DFT results

## rhombohedral La6Rh2PtN in R3
DFT-r2SCAN results
Fermi-level density of states g(EF) in the presence of SOC: 0.79 per eV per atom
E_coh (SOC): 5.19 eV/atom

## orthorhombic VMoRhPt in Pmmm
DFT-r2SCAN results
unscreened Drude plasma energy: 6.19 eV
smallest principal Drude plasma energy ħω_p: 6.10 eV
energy of the lowest plasmon mode: 12.56 eV
localized surface plasmon resonance quality factor −ε1/ε2 at 633 nm: 0.03
solar energy absorption of an opaque layer: 34 %
fraction of daylight transmitted by a 10-nm-thick film: 10 %

## tetragonal HfRh4Ga3 in P4/mmm
DFT-r2SCAN results
4p orbital population per Ga atom (occupied states): 2.1
normalized first moment of the occupied Ga 4p projected density of states about EF: -4.47 eV

## Heusler Rh2HfAl
DFT-r2SCAN results
intensity reflection coefficient at 450 nm: 34 %
intensity reflection coefficient at 550 nm: 41 %
intensity reflection coefficient at 633 nm: 48 %
intensity reflection coefficient at 650 nm: 48 %

## RhPdAuSn in F-43m
DFT-r2SCAN results
intensity reflection coefficient at 450 nm: 42 %
intensity reflection coefficient at 550 nm: 50 %
intensity reflection coefficient at 633 nm: 55 %
intensity reflection coefficient at 650 nm: 56 %

## trigonal Sr3P2S8 in P-3m1
DFT-r2SCAN results
energy above the convex hull: 61 meV/atom
cohesive energy Ec: 4.12 eV/atom
mass density: 3.11 g cm⁻³

## tetragonal Pt9InAl2 in P4/mmm
DFT-r2SCAN results
Fermi-level density of states g(EF) in the presence of SOC: 0.63 per eV per atom

## monoclinic Y3Zn4Ga2 in C2/m
DFT-r2SCAN results
minimum Zn–Zn interatomic distance: 2.49 angstrom
shortest Zn–Ga bond length: 2.53 angstrom
shortest Y–Zn bond length: 3.07 angstrom
shortest Y–Ga bond length: 3.09 angstrom